RuO4 adsorbed on a full inhibitor layer of 3-hexyne (bound by hexyne → C6H9* + ½ H2; 2.7 per nm²), less one molecule per cell, on bare Cu(111) slab (1.48 nm² cell) was studied in r²SCAN+rVV10, where its shortest O–Cu distance between the molecule and the surface (O in the molecule, Cu in the surface) equals 1.94 angstrom, its height of the precursor's Ru relative to the undisturbed layer's topmost non-H atom equals -1.0 angstrom and its net Bader charge of the adsorbed molecule equals -2.13 e.